DFT results

| compound | space group | theory | remark | electron effective mass [electron masses] |
|---|---|---|---|---|
| rhombohedral Al₃GaIn₃P₇ | R3m | r²SCAN | - | 0.18 |
| Cs2SiCl4Br2 | I4/mmm | GGA-PBEsol | - | 0.58 |
| tetragonal AgScSe₂ | P4̄2₁m | r²SCAN | doubtful | 1.01 |
| orthorhombic SrRa₃O₄ | Cmmm | TASK | - | 0.51 |
| trigonal Zn₂Mg₄S₃Se₃ | P3m1 | r²SCAN | - | 0.22 |
| trigonal GaSrPO | P3m1 | GGA-PBEsol | - | 0.30 |
| rhombohedral CuSr₂O₂I | R3̄m | r²SCAN | doubtful: two programs disagree under PBEsol | 0.99 |
| tetragonal AgNa₂AsO₄ | I4̄ | GGA-PBEsol | - | 0.39 |
| monoclinic HfRbCsCl₂I₄ | Cm | GGA-PBEsol | doubtful | 1.28 |
| monoclinic PbGe₂Br₆ | C2/m | r2SCAN+rVV10 | - | 0.42 |
| orthorhombic Pb₆S₂Te₃Se | Amm2 | TASK | - | 0.34 |
| monoclinic Pb₂ZnMgBr₈ | C2/m | r²SCAN | - | 0.61 |
| trigonal CaSrNCl | P3̄m1 | r2SCAN+rVV10+SOC | - | 0.74 |
| monoclinic BiTaO₅ | C2/c | r2SCAN+D3(BJ) | - | 1.16 |
| tetragonal Ba₄PBiO | I4mm | HSEsol | - | 0.24 |
| rhombohedral SnGa₂MgO₆ | R3 | r2SCAN+D3(BJ) | - | 0.27 |
| MgCd3Te3Se | R3m | GGA-PBEsol | - | 0.09 |
| tetragonal SnGe₂SiSe₈ | P4̄ | PBEsol+D3(BJ) | - | 0.75 |
| tetragonal In₂CdSiN₄ | I4̄2m | HSE | - | 0.18 |
| monoclinic NiK₂F₂Br₂ | C2/m | r2SCAN+rVV10 | doubtful | 2.60 |
| HfSnPtSe5S | P1 | r2SCAN+rVV10 | doubtful | 0.71 |
| rhombohedral Te₂P₂S | R3̄m | r2SCAN+D4 | - | 0.10 |
| rhombohedral Pb₄MgS₅ | R3m | r2SCAN+rVV10 | - | 0.93 |
| rhombohedral Ca₂PCl | R3̄m | GGA-PBEsol | - | 0.45 |
| SrPbCdO2ICl | Cm | GGA-PBEsol | - | 0.70 |
| BeZnI3Br | P1 | LDA | doubtful | 0.56 |
| tetragonal In₂Se₅ | I4/m | r²SCAN | - | 0.22 |
| monoclinic Al₂ZnSe₃S | Cm | r2SCAN+D3(BJ) | - | 0.23 |
| monoclinic Cd₂MgBeTe₃Se | Cm | AM05 | - | 0.13 |
| Ag2ZnSiS2TeSe | Cm | r2SCAN+SOC | - | 0.16 |
| monoclinic VCa₂O₃ | C2/m | GGA-PBEsol | doubtful | 0.93 |
| Ca4N2ClI | P-6m2 | GGA-PBEsol | - | 0.69 |